DFT results

crystal	symmetry	functional	largest longitudinal e [C/m²]	largest longitudinal d [pC/N]	largest shear d [pC/N]	size of hydrostatic d [pC/N]	largest longitudinal g [mV m/N]	largest thickness coupling k2 [%]
CrTiO3	P1	r²SCAN+U and HSE06	0.90	3.9	6.8	1.9	29.3	2.0
ZnTe	P6422	r²SCAN+rVV10 and r²SCAN	0.00	0.0	15.1	0.0	0.0	0.0